Simulation summary

formula  symmetry  case  theory  result
DyFe3Ga9  C2/m  -  PBE  volume 15 Å3/atom
CsSrFeO3  Cmce  -  PBE+U  volume 19 Å3/atom
ZrMoN2  P-3m1  P-3m1 order with 62% unlike pairs  SevenNet-l3i5 (machine-learned potential)  ΔE relative to the P-3m1 ordered structure (25% unlike pairs) -21.03 meV atom⁻¹
ordered Hf0.25Ti0.75N  C2/m  -3% (100) biaxial strain  LDA (VWN)  D(E) averaged from about 0.2 eV below to about 0.2 eV above EF 0.397 states/eV per atom